Calculated properties

amorphous InGaZnO4, O atom (bonded to 1 In, 1 Ga and 1 Zn; 3.06 Å from the defect) at an O vacancy holding two H (charge 0; as two H on metals; the missing O was bonded to 3 In and 1 Zn; nearest metals In at 2.1 Å, In at 2.3 Å, Zn at 2.3 Å, In at 2.4 Å and Zn at 2.9 Å) by LAK on r²SCAN geometries (remark: such values missed their lab check; a learned potential made the glass; includes a lasting rearrangement of the glass) => ¹⁷O quadrupole coupling C_Q (eQV_zz/h) -3.53 MHz